DFT results

formula; space group; case; theory; remark; result; measured
Cu2 Mo1 Ni1; P4mm; -; MACE-MPA-0 (machine-learned potential); without LO-TO splitting; highest phonon wavenumber at q = 0 (without LO–TO splitting) 230 cm-1; -
B1 In2 La1 Ni2; P4/mmm; -; DFT-r2SCAN; -; density of states within about 0.2 eV of the Fermi energy 0.606 states/eV per atom; -
Br2 I2 Pt1; P2/m; -; r²SCAN+D3(BJ); -; computed electronic band gap 0.00 eV; -
Ag2 K1 Rb1 Se2; P4mm; -; PET-MAD-S 1.6 (machine-learned potential); -; "Hill-averaged shear modulus GH 13.46 GPa; Hill-averaged Young's modulus 34.74 GPa; elastic modulus C11 51.99 GPa; elastic modulus C12 11.74 GPa; elastic modulus C13 20.45 GPa; elastic modulus C33 40.09 GPa"; -
Hg3ZnSeTe3; Pmm2; -; SOGGA; without LO-TO splitting; highest phonon wavenumber at q = 0 (without LO–TO splitting) 186 cm-1; -
Al1 Au1 Nb1; Cmcm; -; DFT-PBEsol; -; computed electronic band gap 0.00 eV; -
B1 Co1 Pt1 Y2; P4/mmm; (110) biaxial strain, ε = +1.5%; DFT-PBEsol; -; "density of states within about 0.2 eV of the Fermi energy 0.655 states/eV per atom; strain energy per atom 5.226 meV/atom; average in-plane stress (tensile positive) 3.057 GPa"; -
Ga4Si; I4/m; -; DFT-PBEsol; -; ρ0 × λ (∥ c) 5.988 10⁻¹⁶ Ω m²; -
Cs1 Ga1 Te2; C2/c; -; WC; -; computed Eg^dir 1.498 eV; -
Cs1 Li1 Se2 Zn1; I-4m2; -; PET-OMat-S (machine-learned potential); without LO-TO splitting; highest phonon wavenumber at q = 0 (without LO–TO splitting) 345 cm-1; -
C2 Mo3 N2 Nb1; P-3m1; -; DFT-PBEsol; -; bulk modulus K 358 GPa; -
Hf1 Pd2 Si4 V1; P4/mmm; -; N12; -; min. optical phonon freq. at Γ (imag. as negative) 76.70 cm-1; -
MgCN2; R-3m; at 16 GPa; DFT-PBEsol; without LO-TO splitting; highest phonon wavenumber at q = 0 (without LO–TO splitting) 2257 cm-1; -
Cl4 Cs3 Fr1; Cmmm; -; HSEsol; -; computed electronic band gap 5.89 eV; -
Cu1 Mg1 O5 Zn3; Imm2; -; SevenNet-l3i5 (machine-learned potential); -; bulk modulus K 122 GPa; -
Pt1 S4 Se2 V2; P3m1; at the lattice parameters of Sn2PtS4Se2; PBEsol+SOC; -; "density of states within about 0.2 eV of the Fermi energy 0.731 states/eV per atom; highest spin moment of any atom 1.360 μB; maximum absolute site-resolved orbital moment m_orb 0.030 μB"; -
RbIBr; C2/m; -; N12; doubtful: it includes the strain energy of another functional's geometry; ΔEf -1.15 eV atom⁻¹; -
Ba1 Ca1 Ge6 Ir2; Amm2; external pressure of 9 GPa; DFT-HSE06; -; volume per atom 18.7 Å³/atom; -
Al1 Mg5 Pd1; P4/mmm; -; DFT-HSE06; -; density of states within about 0.2 eV of the Fermi energy 0.279 states/eV per atom; -
Al1 Ga1 P2 Se2 Te6; P1; -; DFT-PBEsol; -; ΔEf -0.08 eV atom⁻¹; -
Cd3 Hg2 Se5; I-4m2; -1% [100] uniaxial strain; DFT-HSE06; -; "computed Eg^dir 0.684 eV; strain energy per atom 0.429 meV/atom; uniaxial stress (+ tensile, − compressive) -0.470 GPa"; -
Be4 Cd1 S8 Zn3; P3m1; -; DFT-PBEsol; -; bulk modulus K 82 GPa; -
L21 Co2MnGa; -; -; optB86b-vdW; -; net magnetic moment μ 1.02 μB per atom; saturation moment per atom 1.02 μB
As1 In4 Sb3; Pm-3m; -; PET-OMAD-S (machine-learned potential); -; ΔEf 0.02 eV atom⁻¹; -